DFT results

1. HfCa$_{2}$O$_{4}$(100) surface (No. 55), thickness t = 5.7 Å: PBEsol conduction band minimum below the vacuum level 3.09 eV
2. Ga$_{2}$RaBr$_{6}$ (No. 146), two-dimensional crystal, thickness of 4 layers: HSE06+D3(BJ) (remark: doubtful) conduction band minimum below the vacuum level 3.26 eV
3. Li2SrSe2 (P-3m1), (11-20) surface, 12.9 Å film: TPSS conduction band minimum below the vacuum level 1.81 eV
4. Ag2GeS3 (P21/c), (001) surface, 11.7 Å film: PBEsol conduction band minimum below the vacuum level 3.93 eV